Computed values

formula & symmetry & case & method & remark & density of electronic states g(E) within roughly 0.4 eV on either side of the Fermi level [states/eV per atom] \\
\hline
monoclinic Hf$_{3}$Zr$_{2}$C$_{3}$N$_{2}$ & Cm & substitutional S on the C site (site 1 of 3), 1 out of 9 & HSE06 & - & 0.162 \\
orthorhombic Ag$_{4}$Zn$_{8}$Ga & Pmm2 & substitutional Cd on the Ag site (site 3 of 4), doped with 6.25% cadmium & PBEsol & - & 0.254 \\
trigonal TiTa$_{6}$Nb$_{2}$ & P-3m1 & substitutional Mo on the Nb site, 1 out of 8 & HSE06 & - & 1.043 \\
tetragonal Pt$_{8}$Au & I4/mmm & substitutional Pd on the Pt site (next to 1 Au and 11 Pt), 1 out of 24 & r2SCAN & - & 1.421 \\
tetragonal Ni$_{9}$Si$_{2}$Sb & P4/mmm & - & r2SCAN+rVV10 & doubtful: the average over energy may be far from the value at the Fermi level itself, and can even change the other way & 0.579 \\
Ti3AlC & Pm-3m & As substituting for Al, 25% As & PBEsol & - & 0.684 \\
trigonal Ti$_{3}$TaC$_{2}$As$_{2}$ & P3m1 & substitutional B on the C site (next to 6 Ti), 1 out of 8 & r2SCAN & - & 0.442 \\
orthorhombic La$_{3}$ZnO & Imma & neutral missing La atom (13-fold site), supercell of 30 atoms & HSE06 & doubtful: a label or description may not fit the structure that was computed & 0.552 \\